* gas-phase ion-pair dissociation e⁻ + AlF(NH₂) → Al(NH₂)⁺ + F⁻ + e⁻: CCSD(T)//ωB97X-D3(BJ) (remark: not checked against measurements) 0 K thermochemical threshold energy 10.06 eV
* the gas-phase ion-pair formation e⁻ + CF3Cl → CF2Cl⁺ + F⁻ + e⁻: CCSD(T)//ωB97X-D3(BJ) (remark: not checked against measurements) 0 K thermochemical threshold energy 10.41 eV
* gas-phase dissociative ionization e⁻ + MoO2(acac)2 → MoO2(acac) + acac⁺ (rearranged) + 2 e⁻, acac: acetylacetonato: PBE0-D3(BJ)//ωB97X-D3(BJ) (remark: not checked against measurements) 0 K thermochemical threshold energy 11.42 eV
* the gas-phase dissociative ionization e⁻ + InH2(OSiMe3) → InH(OSiMe3) + H⁺ + 2 e⁻: r²SCAN-D4//ωB97X-D3(BJ) (remark: not checked against measurements) 0 K thermochemical threshold energy 16.39 eV
* dissociative electron ionisation of an isolated CF₃CHFCHF₂ molecule into CF₃CHF⁺, neutral CHF₂ and 2 outgoing electrons, parent molecule: 1,1,1,2,3,3-hexafluoropropane: B2GP-PLYP-D3(BJ)//ωB97X-D3(BJ) (remark: this method's mean absolute error is over its lab check's limit) 0 K thermochemical threshold energy 13.43 eV
* gas-phase dissociative ionization e⁻ + SbEt3 → SbEt2 + C2H5⁺ + 2 e⁻: r²SCAN-D4//ωB97X-D3(BJ) (remark: not checked against measurements) 0 K thermochemical threshold energy 10.41 eV
* gas-phase ion-pair formation e⁻ + SiMe2(OSiMe3) → SiMe2⁺ + OSiMe3⁻ + e⁻: PBE0-D3(BJ)//ωB97X-D3(BJ) (remark: not checked against measurements) 0 K thermochemical threshold energy 9.41 eV
* dissociative ionization of gaseous Sb(SH)₃ by electron impact to give Sb(SH)₂ + SH⁺ + 2 e⁻: CCSD(T)//ωB97X-D3(BJ) (remark: not checked against measurements) 0 K thermochemical threshold energy 12.86 eV
* gas-phase dissociative ionization e⁻ + nBu → 1-C4H8 + H⁺ + 2 e⁻, parent molecule: butyl radical: B2GP-PLYP-D3(BJ)//ωB97X-D3(BJ) (remark: not checked against measurements) 0 K thermochemical threshold energy 14.96 eV
* gas-phase dissociative electron attachment e⁻ + Si(OMe)3(OCH2CF3) → Si(OMe)3 + OCH2CF3⁻: ωB97M-V//ωB97X-D3(BJ) (remark: not checked against measurements) 0 K thermochemical threshold energy 3.02 eV
* gas-phase dissociative electron attachment e⁻ + YCl2(OMe) → YCl(OMe)⁻ + Cl: B2GP-PLYP-D3(BJ)//ωB97X-D3(BJ) (remark: not checked against measurements) 0 K thermochemical threshold energy 4.16 eV
* gas-phase dissociative ionization e⁻ + Cu(NMe2) → Cu + NMe2⁺ + 2 e⁻: r²SCAN-D4//ωB97X-D3(BJ) (remark: not checked against measurements; a ground state's spin is unsure; the ion is taken intact, though it has a lower isomer) 0 K thermochemical threshold energy 10.51 eV
* gas-phase dissociative electron attachment e⁻ + MeNH2 → CH2NH2⁻ + H, parent molecule: methylamine: PBE0-D3(BJ)//ωB97X-D3(BJ) (remark: not checked against measurements) 0 K thermochemical threshold energy 4.46 eV
* gas-phase dissociative ionization e⁻ + B(allyl)Me2 → B(allyl)Me + CH3⁺ + 2 e⁻: CCSD(T)//ωB97X-D3(BJ) (remark: not checked against measurements) 0 K thermochemical threshold energy 13.52 eV
* the gas-phase dissociative electron attachment e⁻ + SiF2ClI → SiFClI + F⁻: PBE0-D3(BJ)//ωB97X-D3(BJ) (remark: not checked against measurements) 0 K thermochemical threshold energy 3.10 eV
* the gas-phase dissociative ionization e⁻ + RuCpH(CO)2 → RuCp(CO)2 + H⁺ + 2 e⁻: ωB97M-V//ωB97X-D3(BJ) (remark: not checked against measurements) 0 K thermochemical threshold energy 16.62 eV